DFT results

We ran PBEsol on the (0001) face of Ga₃Cu₃Rh [P6₃/m] (10.3 Å thick layer) (remark: doubtful) and found that its density of states within about 0.2 eV of the Fermi energy is 0.379 states/eV per atom.
We ran rev-vdW-DF2 on a two-dimensional crystal of MoNbS₄ [Pmmn] (1 monolayer) and found that its E_vac − EF is 6.2 eV.
We ran r²SCAN on Al₈IrTi₂ [P4/mmm] and found that its density of states within about 0.4 eV of the Fermi energy is 0.428 states/eV per atom.
When As substituting for S (next to 4 Bi) in SrBi2S4 [Cmcm] (12.5% As) is calculated with r²SCAN, the total spin magnetic moment of the cell is 1 μB and the maximum local spin moment is 0.597 μB.
When InAlAs2 [Amm2] is calculated with r²SCAN, the density of states within about 0.4 eV of the Fermi energy is 0.312 states/eV per atom.
When the (1 1 0) face of B2 IrSc [Pm3̄m] (13.5 Å thick layer) is calculated with LDA, the E_vac − EF is 4.1 eV.
When the (0 1 0) face of Al₅Cu₂CoRh₂ [Amm2] (8.3 Å thick layer) is calculated with r²SCAN, the total magnetic moment per atom is 0.1 μB/atom.
We ran LDA on the (0 1 0) face of Al₂Ga₃PAs₄ [Cm] (6.0 Å thick layer) (remark: doubtful: it includes the strain energy of another functional's geometry) and found that its specific surface energy is 0.9 J/m2.
We ran r2SCAN50 on Al₇GaSb₄As₄ [Pmm2] and found that its calculated bandgap energy is 3.3 eV.
We ran r2SCAN+D3(BJ)-ATM on F_C in GaTi₂C MAX phase [P6₃/mmc] (on 1 of 8 sublattice sites) (remark: doubtful) and found that its substitution energy is -1.2 eV.
When a (110)-oriented film of Al₂RhNb (film thickness ~8 Å, plane indexed on the ordered lattice, Co replacing the outermost Al atoms) is calculated with HISS, the total magnetic moment per atom is 0.2 μB/atom.
When TeSeO₄ [Ima2] is calculated with HSE06, the median photon energy hν for optical transitions is 7.787 eV.
We ran r²SCAN on Ru substituting for Fe in LiLa2FeO6 [R-3] (1 in 4) (remark: not the ground state) and found that its total spin magnetic moment of the cell is 12 μB and its maximum local spin moment is 2.471 μB.
When Zn₅Cd₂MgO₈ [Pm] is calculated with LDA (remark: doubtful: it includes the strain energy of another functional's geometry), the formation enthalpy is -1.7 eV atom⁻¹.
We ran HSE12 on MgHfSn2 [R-3m] and found that its density of states within about 0.2 eV of the Fermi energy is 0.303 states/eV per atom and its average electron speed at the Fermi level is 9.947 10⁵ m/s.
We ran LDA on ZnCrTi₂ [P4/mmm] and found that its density of states within about 0.2 eV of the Fermi energy is 1.007 states/eV per atom and its average electron speed at the Fermi level is 2.764 10⁵ m/s.